{"formula": "polar o-HfO2 with 12.5% of the cations replaced by Dy and 3.12% of the O sites left vacant as compensation", "case": "zero stress, one Hf28Dy4O62 special quasirandom structure (SQS)", "xc": "r2SCAN+rVV10", "average Bader charge of Dy [e]": 2.20, "average Bader charge of Hf [e]": 2.72, "average Bader charge of O [e]": -1.37}
{"formula": "Dy-doped monoclinic HfO2 (P21/c) with Dy on 6.25% of cation sites and charge-compensating vacancies on 1.56% of O sites", "case": "zero stress, one Hf30Dy2O63 special quasirandom structure (SQS)", "xc": "r2SCAN+rVV10", "average Bader charge of Dy [e]": 2.20, "average Bader charge of Hf [e]": 2.72, "average Bader charge of O [e]": -1.36}
{"formula": "P42/nmc tetragonal Hf0.5Zr0.5O2, Dy on 18.8% of cation sites, compensating O vacancies on 4.69% of O sites", "case": "zero stress, one Hf13Zr13Dy6O61 special quasirandom structure (SQS)", "xc": "r2SCAN+rVV10", "remark": "the tetragonal cell is distorted, and is tetragonal only on average; nearer to cubic than to tetragonal", "average Bader charge of Dy [e]": 2.22, "average Bader charge of Hf [e]": 2.73, "average Bader charge of Zr [e]": 2.69, "average Bader charge of O [e]": -1.37}